DFT results

Within DFT-PBEsol, chalcopyrite copper aluminum ditelluride is found to have a full-QHA αV/3 at 300 K (PBEsol) of 8.0 ×10⁻⁶ K⁻¹ and a fraction of the positive contribution to thermal expansion canceled by modes with negative Grüneisen parameters at 300 K (PBEsol) of 20 %. In the lab, it shows a linear thermal expansion coefficient of 9.13 10⁻⁶/K (chalcopyrite, powder, 298 K, average over directions, (2a+c)/3, X-ray diffraction).